Q: What does DFT (PBE) give for Co4Cd8C [Fd-3m]?
A: The magnetic moment is 0.13 Bohr magnetons per atom.

Task: estimate the rVV10+U result for La2CoTiO6 [Fm-3m, cubic].
Answer: magnetic moment 0.10 Bohr magnetons per atom

Q: What does WC give for NaMg14V [P-6m2, hexagonal]?
A: The magnetic moment is 0.20 Bohr magnetons per atom.

Task: estimate the r2SCAN meta-GGA result for TiVO4 [Pnc2, orthorhombic] ([001] axis strained uniaxially by -3%).
Answer: magnetic moment 0.17 Bohr magnetons per atom